Computed values

the reaction MoO2I2* + B* → MoO2I* + BI* on the Mo(321) surface was studied in harmonic transition-state theory on RPBE//rev-vdW-DF2 (remark: only an estimate, as no saddle converged), where its log10 of the forward rate constant in s⁻¹ at 200 °C, per site at unit coverages equals 0.3, its log10 of the forward rate constant in s⁻¹ at 300 °C, per site at unit coverages equals 2.6 and its log10 of the forward rate constant in s⁻¹ at 400 °C, per site at unit coverages equals 4.2.
Within harmonic transition-state theory on optB88-vdW//rev-vdW-DF2, the surface reaction CH3CHCH2* → CH2CHCH2* + H* on the Si-terminated MnP-type RhSi(011) surface (axes b < a < c) (remark: the same calculation in rev-vdW-DF2 missed its lab check on barriers) is found to have a decadic logarithm of the forward rate coefficient in s⁻¹ at 200 °C of 7.5, a decadic logarithm of the forward rate coefficient in s⁻¹ at 300 °C of 8.6, a decadic logarithm of the forward rate coefficient in s⁻¹ at 400 °C of 9.3, a log10 of the reverse reaction rate per site in s⁻¹ at unit coverages and 300 °C of 7.7 and a reactive sticking coefficient at 300 °C (log10) of -0.9.
Within harmonic transition-state theory on rev-vdW-DF2, the reaction CH3OH* → CH3O* + H* on Al/Ir-terminated IrAl(110) (remark: this method missed its lab check on barriers) is found to have a decadic logarithm of the forward rate coefficient in s⁻¹ at 200 °C of 9.7, a decadic logarithm of the forward rate coefficient in s⁻¹ at 300 °C of 10.2, a decadic logarithm of the forward rate coefficient in s⁻¹ at 400 °C of 10.6, a log10 of the reverse reaction rate per site in s⁻¹ at unit coverages and 300 °C of 3.3 and a reactive sticking coefficient at 300 °C (log10) of -0.1.
the reaction dmap* + H2O* → Hdmap* + OH* on Ni(111) (Hdmap: 1-dimethylamino-2-propanol, dmap: 1-dimethylamino-2-propoxide) was studied in harmonic transition-state theory on RPBE//rev-vdW-DF2, where its log10 of the forward rate constant in s⁻¹ at 200 °C, per site at unit coverages equals 7.0, its log10 of the forward rate constant in s⁻¹ at 300 °C, per site at unit coverages equals 7.7, its log10 of the forward rate constant in s⁻¹ at 400 °C, per site at unit coverages equals 8.2 and its log10 of the reverse reaction rate per site in s⁻¹ at unit coverages and 300 °C equals 10.3.
the reaction CH2C(C)C(C)CO* → CH2C(C)CC* + CO* on Ru(0001) was studied in harmonic transition-state theory on RPBE//rev-vdW-DF2, where its decadic logarithm of the forward rate coefficient in s⁻¹ at 200 °C equals 6.3, its decadic logarithm of the forward rate coefficient in s⁻¹ at 300 °C equals 7.5, its decadic logarithm of the forward rate coefficient in s⁻¹ at 400 °C equals 8.4 and its log10 of the reverse reaction rate per site in s⁻¹ at unit coverages and 300 °C equals 0.5.
AlH3* + ScI3* → AlH3I* + ScI2* on Al3Sc(111) (Al/Sc termination) was studied in harmonic transition-state theory on rev-vdW-DF2 (remark: this method missed its lab check on barriers; the barrier may be too low, as DFT didn't follow the whole path), where its log10 of the forward rate constant in s⁻¹ at 200 °C, per site at unit coverages equals -2.9, its log10 of the forward rate constant in s⁻¹ at 300 °C, per site at unit coverages equals -0.3 and its log10 of the forward rate constant in s⁻¹ at 400 °C, per site at unit coverages equals 1.5.
Within harmonic transition-state theory on r2SCAN+rVV10//rev-vdW-DF2, Al–Cl bond cleavage in adsorbed Al(CH3CH(CH2)CH3)Cl to give adsorbed Al(CH3CH(CH2)CH3) and Cl on Al/Co-terminated CoAl(110) (remark: the same calculation in rev-vdW-DF2 missed its lab check on barriers; the slab's lower magnetic state isn't used) is found to have a decadic logarithm of the forward rate coefficient in s⁻¹ at 200 °C of 10.4, a decadic logarithm of the forward rate coefficient in s⁻¹ at 300 °C of 10.8, a decadic logarithm of the forward rate coefficient in s⁻¹ at 400 °C of 11.0 and a log10 of the reverse reaction rate per site in s⁻¹ at unit coverages and 300 °C of 8.5.
HCHO* → CH2* + O* on the Si-terminated (10-11) surface of hexagonal MoSi2 was studied in harmonic transition-state theory on rev-vdW-DF2 (remark: this method missed its lab check on barriers), where its decadic logarithm of the forward rate coefficient in s⁻¹ at 200 °C equals 3.2, its decadic logarithm of the forward rate coefficient in s⁻¹ at 300 °C equals 5.0, its decadic logarithm of the forward rate coefficient in s⁻¹ at 400 °C equals 6.2, its log10 of the reverse reaction rate per site in s⁻¹ at unit coverages and 300 °C equals -4.4 and its reactive sticking coefficient at 300 °C (log10) equals 0.0.
the surface reaction CH3CH2OH_ads → CH3CHOH_ads + H_ads on single-crystal Co(0001) was studied in harmonic transition-state theory on rev-vdW-DF2 (remark: this method missed its lab check on barriers), where its decadic logarithm of the forward rate coefficient in s⁻¹ at 200 °C equals 4.9, its decadic logarithm of the forward rate coefficient in s⁻¹ at 300 °C equals 6.1, its decadic logarithm of the forward rate coefficient in s⁻¹ at 400 °C equals 7.0, its log10 of the reverse reaction rate per site in s⁻¹ at unit coverages and 300 °C equals 6.9 and its reactive sticking coefficient at 300 °C (log10) equals -4.9.
the elementary step cyclo[CH2CH2CH2CH2CHCH]* ⟶ cyclo[CH2CH2CH2CHCHCH]* + H* on the Si-terminated (111) facet of TiSi2 in the C54 structure was studied in harmonic transition-state theory on optB88-vdW//rev-vdW-DF2 (remark: the same calculation in rev-vdW-DF2 missed its lab check on barriers), where its decadic logarithm of the forward rate coefficient in s⁻¹ at 200 °C equals 4.3, its decadic logarithm of the forward rate coefficient in s⁻¹ at 300 °C equals 6.0, its decadic logarithm of the forward rate coefficient in s⁻¹ at 400 °C equals 7.2, its log10 of the reverse reaction rate per site in s⁻¹ at unit coverages and 300 °C equals 7.7 and its reactive sticking coefficient at 300 °C (log10) equals -4.9.
Within harmonic transition-state theory on RPBE//rev-vdW-DF2, the reaction IrF* → Ir* + F* on Ir(211) precovered with 5.5 F per nm² (surface cell area 1.09 nm²) (remark: the barrier may be too high, as the path starts above the reactants' lowest state; may be too fast, as any rise to the separated fragments isn't counted) is found to have a decadic logarithm of the forward rate coefficient in s⁻¹ at 200 °C of -10.4, a decadic logarithm of the forward rate coefficient in s⁻¹ at 300 °C of -6.5 and a decadic logarithm of the forward rate coefficient in s⁻¹ at 400 °C of -3.8.
the reaction cyclo[CH(SiCl)CHCHCHCH]* → (Cp)* + SiCl* on Si-terminated PtSi(011) (axes b < a < c) was studied in harmonic transition-state theory on optB88-vdW//rev-vdW-DF2 (remark: the same calculation in rev-vdW-DF2 missed its lab check on barriers), where its decadic logarithm of the forward rate coefficient in s⁻¹ at 200 °C equals 6.3, its decadic logarithm of the forward rate coefficient in s⁻¹ at 300 °C equals 7.7, its decadic logarithm of the forward rate coefficient in s⁻¹ at 400 °C equals 8.6 and its log10 of the reverse reaction rate per site in s⁻¹ at unit coverages and 300 °C equals 10.9.
the reaction AlH2* → AlH* + H* on Al-terminated RuAl(100) was studied in harmonic transition-state theory on rev-vdW-DF2 (remark: this method missed its lab check on barriers), where its decadic logarithm of the forward rate coefficient in s⁻¹ at 200 °C equals 4.4, its decadic logarithm of the forward rate coefficient in s⁻¹ at 300 °C equals 5.9, its decadic logarithm of the forward rate coefficient in s⁻¹ at 400 °C equals 7.0 and its log10 of the reverse reaction rate per site in s⁻¹ at unit coverages and 300 °C equals 9.8.
Within harmonic transition-state theory on r2SCAN+rVV10//rev-vdW-DF2, the reaction Al(dmap)I2* → Al(dmap)I* + I* on Al-terminated θ-CuAl2(001) (dmap: 1-dimethylamino-2-propoxide) (remark: the same calculation in rev-vdW-DF2 missed its lab check on barriers) is found to have a decadic logarithm of the forward rate coefficient in s⁻¹ at 200 °C of 11.4, a decadic logarithm of the forward rate coefficient in s⁻¹ at 300 °C of 11.5, a decadic logarithm of the forward rate coefficient in s⁻¹ at 400 °C of 11.7, a log10 of the reverse reaction rate per site in s⁻¹ at unit coverages and 300 °C of 10.4 and a reactive sticking coefficient at 300 °C (log10) of 0.0.
Within harmonic transition-state theory on optB88-vdW//rev-vdW-DF2, breakdown of CHCCHCHC already adsorbed on rhodium (111) into CCHCHC* and CH* (remark: the same calculation in rev-vdW-DF2 missed its lab check on barriers) is found to have a decadic logarithm of the forward rate coefficient in s⁻¹ at 200 °C of 3.6, a decadic logarithm of the forward rate coefficient in s⁻¹ at 300 °C of 5.1, a decadic logarithm of the forward rate coefficient in s⁻¹ at 400 °C of 6.3 and a log10 of the reverse reaction rate per site in s⁻¹ at unit coverages and 300 °C of 2.8.
Within harmonic transition-state theory on RPBE//rev-vdW-DF2, the surface reaction AlHCl_ads → AlCl_ads + H_ads on single-crystal W(110) (remark: no saddle, as the path falls straight to the products) is found to have a decadic logarithm of the forward rate coefficient in s⁻¹ at 200 °C of 12.2, a decadic logarithm of the forward rate coefficient in s⁻¹ at 300 °C of 12.2, a decadic logarithm of the forward rate coefficient in s⁻¹ at 400 °C of 12.3 and a log10 of the reverse reaction rate per site in s⁻¹ at unit coverages and 300 °C of 10.8.